Relaxed structures from a DFT study of the aqueous equilibrium [RuO(OH)4] + H3PO4 ⇌ [RuO2(H2PO4)(OH)(H2O)] + H2O; ligand, in any protonation state: phosphate

They can include metastable forms and fragments. Learned potentials proposed many of the starting structures.

A dissolved species (5 H, 8 O, 1 P and 1 Ru atoms, triplet), relaxed in B3LYP-D4 in a continuum of water:
15
pbc="F F F"
Ru 0.405 0.024 -1.274
O -1.749 -0.029 1.563
P -0.366 0.457 1.813
O 0.421 0.861 0.552
O 0.582 -0.605 2.519
O -0.426 1.725 2.757
O 1.653 -1.087 -0.919
O 0.977 1.486 -1.966
O 0.154 -0.748 -3.222
O -1.384 -0.43 -1.086
H 0.228 -1.007 3.332
H 0.975 -0.757 -3.747
H 0.432 2.074 3.059
H -1.72 -0.3 -0.154
H -0.181 -1.664 -3.227

A dissolved species (5 H, 8 O, 1 P and 1 Ru atoms, triplet), relaxed in B3LYP-D4 in a continuum of water:
15
pbc="F F F"
Ru -0.813 0.568 -0.443
O -0.233 -1.323 -0.015
P 0.69 -1.509 -1.287
O 0.377 -0.1 -1.933
O 2.202 -1.5 -0.8
O 0.461 -2.704 -2.117
O -2.293 0.287 -1.226
O -0.437 2.227 -0.684
O -1.868 0.944 1.354
O 1.079 0.751 0.875
H 2.413 -0.743 -0.219
H -1.302 0.905 2.148
H -2.6 0.318 1.506
H 1.282 1.66 1.151
H 1.042 0.221 1.69

A dissolved species (3 H, 7 O, 1 P and 1 Ru atoms, triplet), relaxed in B3LYP-D4 in a continuum of water:
12
pbc="F F F"
Ru 0.831 -0.682 0.112
O -2.968 -0.255 -0.181
P -1.621 0.047 -0.688
O -0.582 0.593 0.425
O -1.605 1.094 -1.873
O -0.692 -1.126 -1.157
O 2.039 -0.489 -1.071
O 0.912 -2.204 0.869
O 2.082 0.156 1.582
H -2.39 1.669 -1.928
H 1.711 0.098 2.482
H 2.282 1.099 1.427

A dissolved species (5 H, 8 O, 1 P and 1 Ru atoms, triplet), relaxed in B3LYP-D4 in a continuum of water:
15
pbc="F F F"
Ru 0.543 -1.48 0.811
O 1.041 0.158 -0.486
P 0.267 1.339 -0.975
O -1.258 1.056 -1.128
O 0.824 1.739 -2.382
O 0.474 2.536 0.02
O 1.56 -2.477 -0.134
O 1.354 -0.71 2.1
O -0.101 -2.989 1.831
O -1.254 -1.042 0.371
H -1.525 0.255 -0.574
H 0.553 2.598 -2.754
H -0.066 3.336 -0.122
H -0.5 -2.675 2.661
H -1.913 -1.644 0.762

A dissolved species (5 H, 8 O, 1 P and 1 Ru atoms, singlet), relaxed in B3LYP-D4 in a continuum of water:
15
pbc="F F F"
Ru 0.853 -0.53 -0.855
O -1.817 1.162 0.696
P -0.798 0.632 1.64
O 0.525 0.174 0.989
O -1.262 -0.635 2.468
O -0.406 1.651 2.792
O 0.704 -2.125 -0.35
O 2.141 0.529 -1.067
O 1.21 -1.31 -2.807
O -0.737 0.142 -1.588
H -2.128 -0.554 2.907
H 1.071 -0.641 -3.503
H -0.206 2.555 2.49
H -1.266 0.596 -0.881
H 2.117 -1.644 -2.933

A dissolved species (7 H, 9 O, 1 P and 1 Ru atoms, singlet), relaxed in B3LYP-D4 in a continuum of water:
18
pbc="F F F"
Ru 0.091 -1.138 0.085
O 0.698 0.361 -1.071
P 0.309 1.852 -1.027
O 1.511 2.533 -0.238
O 0.465 2.264 -2.551
O -1.016 2.199 -0.449
O -1.404 0.166 1.259
O 1.313 -2.173 -0.925
O -0.445 -2.902 1.22
O -1.366 -1.465 -0.73
O 1.026 -0.767 1.459
H 1.329 3.433 0.086
H 1.289 -3.096 -0.612
H -1.408 -3.051 1.224
H -1.443 1.017 0.75
H 0.246 3.192 -2.752
H -1.014 0.402 2.118
H -0.18 -2.827 2.155

A dissolved species (3 H, 7 O, 1 P and 1 Ru atoms, singlet), relaxed in B3LYP-D4 in a continuum of water:
12
pbc="F F F"
Ru -0.441 0.75 0.67
O 0.08 -1.126 0.944
P 1.413 -1.094 0.063
O 1.154 0.416 -0.412
O 1.213 -2.044 -1.173
O 2.686 -1.381 0.729
O -1.066 1.801 -0.741
O -2.195 0.118 0.708
O -0.149 1.668 1.976
H 0.382 -1.942 -1.673
H -2.769 0.705 0.176
H -0.31 2.13 -1.267

A dissolved species (7 H, 9 O, 1 P and 1 Ru atoms, singlet), relaxed in B3LYP-D4 in a continuum of water:
18
pbc="F F F"
Ru 0.122 0.169 1.318
O -0.665 -0.665 -0.187
P -0.549 -0.512 -1.798
O 0.852 -0.908 -2.155
O -1.618 -1.564 -2.329
O -1.05 0.857 -2.138
O -1.475 0.289 2.277
O 0.41 -1.427 2.242
O 1.111 1.244 2.081
O -0.552 1.953 0.215
O 1.94 -0.316 0.175
H -1.329 -2.492 -2.291
H -0.787 1.715 -0.732
H -2.007 1.036 1.937
H 1.195 -1.881 1.877
H 1.709 -0.567 -0.77
H 2.553 0.437 0.117
H 0.14 2.635 0.161

A dissolved species with 12 outer waters (29 H, 20 O, 1 P and 1 Ru atoms, triplet), relaxed in B3LYP-D4 in a continuum of water:
51
pbc="F F F"
Ru 1.832 -2.209 -0.553
O 0.39 0.578 1.063
P 1.33 -0.239 1.929
O 2.297 -1.074 1.055
O 0.538 -1.173 2.9
O 2.255 0.635 2.825
O 1.315 -3.537 0.386
O 3.483 -2.269 -0.993
O 1.328 -3.236 -2.264
O 0.643 -0.866 -1.121
H -0.357 -1.576 2.543
H 1.471 -2.715 -3.121
H 1.785 1.466 3.249
H 0.5 -0.18 -0.398
H 0.372 -3.578 -2.259
O -1.412 1.982 2.526
H -0.803 1.514 1.902
H -1.698 2.781 2.056
O 1.059 2.66 3.781
H 1.335 3.41 3.188
H 0.127 2.485 3.523
O -1.892 -2.061 -0.635
H -2.649 -1.423 -0.62
H -1.104 -1.542 -0.892
O -1.113 -4.144 -2.161
H -1.575 -3.427 -1.655
H -1.547 -4.172 -3.028
O 1.765 -1.906 -4.467
H 1.056 -2.02 -5.119
H 1.717 -0.959 -4.189
O 1.557 2.847 -0.083
H 1.136 2.98 -0.963
H 1.133 2.044 0.29
O 0.507 3.057 -2.659
H 0.843 2.186 -2.971
H -0.459 2.983 -2.702
O -3.334 0.044 2.423
H -2.71 0.806 2.54
H -4.013 0.142 3.108
O 1.797 4.564 1.986
H 1.153 5.286 1.918
H 1.67 4.022 1.163
O -1.662 -2.123 2.11
H -1.685 -2.189 1.123
H -2.315 -1.412 2.315
O 1.652 0.577 -3.266
H 1.331 0.099 -2.466
H 2.58 0.785 -3.073
O -3.959 -0.318 -0.249
H -3.799 -0.119 0.705
H -3.874 0.534 -0.702

A dissolved species with 12 outer waters (29 H, 20 O, 1 P and 1 Ru atoms, triplet), relaxed in B3LYP-D4 in a continuum of water:
51
pbc="F F F"
Ru -0.475 1.449 -1.019
O -2.621 1.086 1.747
P -1.207 1.49 2.059
O -0.536 2.194 0.85
O -0.317 0.274 2.506
O -1.066 2.549 3.2
O 0.627 0.203 -0.604
O 0.287 2.883 -1.568
O -0.616 0.751 -2.949
O -2.311 1.192 -0.967
H -0.569 -0.677 2.16
H 0.319 0.663 -3.332
H -1.327 2.241 4.134
H -2.653 1.239 -0.032
H -1.038 -0.182 -2.953
O 3.724 1.054 -1.888
H 4.586 1.328 -2.236
H 3.469 1.746 -1.221
O 1.831 0.528 -3.82
H 2.016 1.116 -4.568
H 2.505 0.76 -3.131
O 2.532 0.917 2.074
H 1.599 0.669 2.225
H 2.891 0.193 1.524
O 2.559 -3.528 -0.943
H 2.875 -3.68 -1.847
H 2.935 -2.653 -0.683
O -1.662 -1.621 -2.898
H -2.538 -1.582 -2.436
H -1.084 -2.112 -2.273
O 3.181 -0.972 -0.062
H 3.605 -0.369 -0.715
H 2.242 -0.731 -0.157
O -4.06 -1.586 -1.55
H -3.9 -1.49 -0.58
H -4.583 -0.808 -1.793
O 2.895 2.794 0.039
H 2.684 2.189 0.79
H 2.032 3.074 -0.309
O -0.019 -2.53 -0.811
H 0.208 -1.58 -0.811
H 0.854 -2.984 -0.908
O -3.539 -1.387 1.162
H -3.29 -0.465 1.426
H -4.268 -1.645 1.747
O -0.951 -2.07 1.762
H -1.918 -1.986 1.582
H -0.563 -2.327 0.892
O -1.712 1.829 5.6
H -2.564 1.362 5.617
H -1.075 1.193 5.966

A dissolved species with 12 outer waters (29 H, 20 O, 1 P and 1 Ru atoms, singlet), relaxed in B3LYP-D4 in a continuum of water:
51
pbc="F F F"
Ru -0.766 -1.379 -0.409
O -2.588 1.086 1.367
P -2.111 -0.078 2.204
O -1.772 -1.32 1.344
O -3.173 -0.616 3.214
O -0.867 0.309 3.078
O -1.82 -2.559 -0.978
O 0.706 -1.405 0.393
O 0.228 -1.477 -2.225
O -1.286 0.358 -0.918
H -3.619 0.079 3.825
H 0.869 -0.705 -2.323
H -0.144 0.898 2.628
H -1.858 0.759 -0.214
H 0.788 -2.318 -2.263
O -1.782 1.212 -3.472
H -1.781 0.444 -4.064
H -1.637 0.836 -2.572
O -1.111 3.38 0.897
H -1.428 4.107 1.453
H -1.71 2.624 1.094
O 0.429 -4.933 0.024
H 0.891 -4.51 -0.734
H 1.092 -5.521 0.416
O 1.682 -3.637 -2.128
H 2.598 -3.356 -1.848
H 1.793 -4.157 -2.938
O 0.865 1.868 2.052
H 0.277 2.52 1.6
H 1.476 1.526 1.356
O 3.872 -1.334 0.963
H 3.479 -0.461 0.714
H 4.739 -1.124 1.34
O -4.364 1.149 4.65
H -4.431 1.875 3.976
H -3.802 1.501 5.358
O 2.704 1.034 0.178
H 2.405 0.885 -0.755
H 3.362 1.744 0.122
O 1.922 0.521 -2.395
H 2.696 0.284 -2.93
H 1.493 1.294 -2.861
O 4.097 -2.857 -1.281
H 4.034 -2.283 -0.473
H 4.58 -2.326 -1.932
O -4.434 2.8 2.502
H -3.773 2.236 2.035
H -4.007 3.666 2.593
O 0.604 2.535 -3.56
H -0.287 2.104 -3.628
H 0.87 2.72 -4.473

A dissolved species with 12 outer waters (29 H, 20 O, 1 P and 1 Ru atoms, singlet), relaxed in B3LYP-D4 in a continuum of water:
51
pbc="F F F"
Ru 0.342 -1.833 -1.009
O -2.231 0.352 0.003
P -1.356 -0.186 1.107
O -0.636 -1.502 0.729
O -2.146 -0.542 2.402
O -0.279 0.907 1.452
O 0.107 -3.494 -0.831
O 1.542 -0.741 -0.586
O 1.403 -2.193 -2.764
O -0.969 -1.013 -2.066
H -2.62 0.259 2.888
H 1.484 -1.324 -3.279
H 0.693 0.637 1.707
H -1.627 -0.571 -1.474
H 2.328 -2.444 -2.469
O -1.322 3.203 2.692
H -0.87 2.488 2.194
H -1.635 3.821 2.014
O -4.939 0.203 0.058
H -3.951 0.243 0.009
H -5.249 0.531 -0.799
O 1.529 0.117 -3.997
H 2.372 0.286 -4.445
H 1.459 0.813 -3.299
O 1.297 1.817 -1.776
H 0.36 2.125 -1.672
H 1.319 0.976 -1.283
O -1.332 2.514 -1.434
H -1.681 1.771 -0.884
H -1.439 3.305 -0.884
O 2.938 2.602 0.379
H 2.685 3.457 0.759
H 2.355 2.489 -0.406
O 3.648 -2.872 -1.502
H 3.36 -3.77 -1.195
H 4.505 -3.002 -1.936
O -5.594 1.72 2.223
H -5.404 1.214 1.391
H -5.754 2.631 1.936
O 3.514 -1.814 1.244
H 4.392 -1.957 1.626
H 3.598 -2.077 0.304
O 2.155 0.524 2.022
H 2.599 -0.296 1.702
H 2.516 1.257 1.463
O -3.243 1.411 3.555
H -2.646 2.155 3.299
H -4.106 1.583 3.094
O 2.488 -5.138 -0.544
H 1.594 -4.747 -0.572
H 2.448 -5.896 -1.147
